Q: What does PBEsol give for monoclinic NiCo2ZrGe4 in Pm, no. 6 (at the lattice parameters of ZrPt2NiGe4)?
A: The ⟨dNN⟩ is 2.453 Å and the mean bond length between the Co site and its 10 nearest neighbours is 2.732 Å.

Q: What does r2SCAN give for trigonal WSeTe in P-3m1, no. 164 (ordered P-3m1 structure with 14% unlike-atom pairs) (remark: doubtful: it includes the strain energy of another functional's geometry)?
A: The formation energy per atom is -0.30 eV atom⁻¹.

Task: estimate the rVV10 result for trigonal TiWS3Se in P3m1, no. 156 (remark: doubtful).
Answer: density of electronic states g(E) within roughly 0.2 eV on either side of the Fermi level 0.185 states/eV per atom

Task: estimate the rSCAN result for Hf8N5 in P-4m2 (+3.6% uniaxial strain along [001], other dimensions held).
Answer: density of electronic states g(E) within roughly 0.4 eV on either side of the Fermi level 0.422 states/eV per atom

Task: estimate the PBE result for a sheet of PtSnS3Se (uniaxially strained by +3% along a shortest lattice vector).
Answer: calculated Eg 1.28 eV

Task: estimate the vdW-DF-cx result for trigonal MoSSe in P3m1, no. 156 (remark: doubtful: it includes the strain energy of another functional's geometry).
Answer: formation energy per atom -0.88 eV atom⁻¹

Q: What does PBE give for cubic MgCaBaTeO6 in F-43m, no. 216?
A: The volume per atom is 13.1 A^3/atom.

Task: estimate the LDA result for a sheet of ordered InSe0.5S0.5 (remark: doubtful).
Answer: IP 6.37 eV